At the r2SCAN+D4 level, NaCd2InSe2S2 [Fmm2] shows a reciprocal of the direction-averaged inverse hole effective mass of 0.459 m0, a highest Γ-point phonon frequency of the simulation cell of 307.7 cm⁻¹ and an energy relative to the composition-weighted average of NaCd2InS4 and NaCd2InSe4 in their I-42m forms of 2.664 meV per atom.
According to PBEsol, GaAlPSb [Pmm2] (remark: doubtful: the gap is so narrow that the bands may be inverted) has a reciprocal of the direction-averaged inverse hole effective mass of 0.155 m0.
According to r²SCAN, B3P2N [P3m1] has a reciprocal of the direction-averaged inverse hole effective mass of 0.371 m0.
At the r²SCAN level, Zn6S2TeSe3 [P1] shows a reciprocal of the direction-averaged inverse hole effective mass of 0.357 m0, a highest Γ-point phonon frequency of the simulation cell of 308.2 cm⁻¹ and an energy relative to the composition-weighted average of Zn3SSe2 and Zn3STe2 in their Cc forms of 8.931 meV per atom.
According to LDA, CuScAl4O8 [R3m] (remark: doubtful) has a reciprocal of the direction-averaged inverse hole effective mass of 4.844 m0.
At the TASK level, Li2TlI3 [P-4m2] (remark: doubtful) shows a reciprocal of the direction-averaged inverse hole effective mass of 1.291 m0.
According to WC, MgIn2Te4 [I4/m] has a reciprocal of the direction-averaged inverse hole effective mass of 0.538 m0.
At the r²SCAN level, B2CTe [I-42d] shows a reciprocal of the direction-averaged inverse hole effective mass of 0.372 m0.
According to r2SCAN+D3(BJ)-ATM, K2OsO2Br3Cl [Fmm2] (remark: doubtful) has a reciprocal of the direction-averaged inverse hole effective mass of 2.069 m0.
According to PBEsol, Al4P3As [P-4m2] has a reciprocal of the direction-averaged inverse hole effective mass of 0.329 m0, an arithmetic mean of the Voigt and Reuss shear moduli of 44.39 GPa, a Young's modulus E in the Hill approximation of 113.0 GPa, an elastic constant C11 of 151.3 GPa and an elastic constant C12 of 35.00 GPa.
At the vdW-DF-cx level, BaCdLa2O5 [Immm] shows a reciprocal of the direction-averaged inverse hole effective mass of 1.051 m0.
According to optB86b-vdW, Be2Cd3STe4 [Imm2] has a reciprocal of the direction-averaged inverse hole effective mass of 0.454 m0.
At the r²SCAN level, MgZn2SeTe2 [P3m1] shows a reciprocal of the direction-averaged inverse hole effective mass of 0.322 m0.
At the OFR2 level, Ca4ZnSe5 [R-3m] shows a reciprocal of the direction-averaged inverse hole effective mass of 0.457 m0.
At the r²SCAN level, K2PtSeS [C2/c] (remark: doubtful: two programs disagree under PBEsol) shows a reciprocal of the direction-averaged inverse hole effective mass of 1.523 m0.
According to r²SCAN, KNaCdS2 [P2/c] (remark: doubtful) has a reciprocal of the direction-averaged inverse hole effective mass of 2.502 m0.
At the r2SCAN-L level, K2MgZn2Se4 [C2/m] shows a reciprocal of the direction-averaged inverse hole effective mass of 1.068 m0.
According to PBEsol, K3LuTa2O8 [P-3m1] (remark: doubtful) has a reciprocal of the direction-averaged inverse hole effective mass of 3.711 m0.
At the rVV10 level, Hf2SnS4Se2 [Cm] shows a reciprocal of the direction-averaged inverse hole effective mass of 0.543 m0, an arithmetic mean of the Voigt and Reuss shear moduli of 19.84 GPa, a Young's modulus E in the Hill approximation of 50.13 GPa, a highest Γ-point phonon frequency of the simulation cell of 301.3 cm⁻¹, an energy relative to the composition-weighted average of Sn3S4Se2 and Hf3S4Se2 in their Cm forms of 44.07 meV per atom and a Poisson's ratio from the Hill-averaged bulk and shear moduli of 0.263.
At the BLYP level, Cs2CaCd2Te4 [C2/m] shows a reciprocal of the direction-averaged inverse hole effective mass of 0.548 m0.
At the mBJ level, MgTlBiCl6 [P312] shows a reciprocal of the direction-averaged inverse hole effective mass of 1.892 m0.
According to optB88-vdW, BaTiN2 [P4/nmm] has a reciprocal of the direction-averaged inverse hole effective mass of 0.716 m0.
At the SCAN+rVV10 level, Cs4KClI4 [Immm] shows a reciprocal of the direction-averaged inverse hole effective mass of 2.012 m0.
At the AM05 level, K2YbCl4 [I4/mmm] (remark: 4f levels left out) shows a reciprocal of the direction-averaged inverse hole effective mass of 2.443 m0.
According to TASK, AgAlSnS4 [I-4] has a reciprocal of the direction-averaged inverse hole effective mass of 2.045 m0.
According to PBEsol, Na2CaZnF6 [Fm-3m] (remark: doubtful) has a reciprocal of the direction-averaged inverse hole effective mass of 1.908 m0.
According to PBEsol, BaCd2O3 [P-3m1] (remark: doubtful) has a reciprocal of the direction-averaged inverse hole effective mass of 1.030 m0.
At the PBEsol level, K2LiNbO4 [I-4] (remark: doubtful) shows a reciprocal of the direction-averaged inverse hole effective mass of 5.199 m0.
At the PBEsol level, BeCd3Se2Te2 [Cmm2] shows a reciprocal of the direction-averaged inverse hole effective mass of 0.548 m0, an arithmetic mean of the Voigt and Reuss shear moduli of 18.90 GPa, a Young's modulus E in the Hill approximation of 50.41 GPa, a Poisson's ratio from the Hill-averaged bulk and shear moduli of 0.334 and a longitudinal sound speed in the polycrystalline material of 3.649 km/s.
At the SOGGA level, AgGaI4 [I-4] shows a reciprocal of the direction-averaged inverse hole effective mass of 0.721 m0.
According to r2SCAN+D3(BJ), Rb2NaRhBr6 [P-3m1] has a reciprocal of the direction-averaged inverse hole effective mass of 3.068 m0.
According to r²SCAN, RbKPdBrCl3 [Pm] (remark: doubtful) has a reciprocal of the direction-averaged inverse hole effective mass of 3.730 m0.